DFT results

RuNi in P4/mmm | LDA | DOS near E$_{F}$ (about ±0.2 eV): 1.318 states/eV per atom | average Fermi velocity: 3.829 10⁵ m/s
alpha-Sn in Fd-3m | LDA | DOS near E$_{F}$ (about ±0.2 eV): 0.077 states/eV per atom
rock-salt AlAs in Fm-3m | optB88-vdW | DOS near E$_{F}$ (about ±0.2 eV): 0.434 states/eV per atom | average Fermi velocity: 7.134 10⁵ m/s
Pd$_{4}$Se in P$\bar{4}$2$_{1}$c, -0.5% biaxial strain in the (001) plane | r2SCAN | DOS near E$_{F}$ (about ±0.2 eV): 0.459 states/eV per atom | E(ε) − E(0): 0.372 meV/atom | average in-plane stress (tensile positive): -0.692 GPa
InNi$_{2}$Sb in P2$_{1}$, at 12 GPa | LDA | DOS near E$_{F}$ (about ±0.2 eV): 0.405 states/eV per atom
ZrCo$_{2}$Si$_{2}$ in I4/mmm | r2SCAN | DOS near E$_{F}$ (about ±0.2 eV): 0.441 states/eV per atom
BaSi in Cmcm, at 1.5 GPa | PBEsol | DOS near E$_{F}$ (about ±0.2 eV): 0.332 states/eV per atom
Cd$_{6}$Mo in Fm$\bar{3}$m | vdW-DF (remark: doubtful) | DOS near E$_{F}$ (about ±0.2 eV): 0.489 states/eV per atom | spin polarisation near the Fermi level: -22.89 %
IrPt$_{3}$Ge$_{2}$Si$_{2}$ in Pm | PBE | DOS near E$_{F}$ (about ±0.2 eV): 0.265 states/eV per atom
NbTiN$_{2}$ in P$\bar{6}$m2, on the lattice of TiMoN2 | MS2 | DOS near E$_{F}$ (about ±0.2 eV): 0.569 states/eV per atom | average Fermi velocity: 2.606 10⁵ m/s
GeTaCSn in Pmm2 | PW91 | DOS near E$_{F}$ (about ±0.2 eV): 0.570 states/eV per atom | average Fermi velocity: 4.599 10⁵ m/s
KGeAsI2 in P-6m2, at 1.5 GPa | revPBE | DOS near E$_{F}$ (about ±0.2 eV): 1.173 states/eV per atom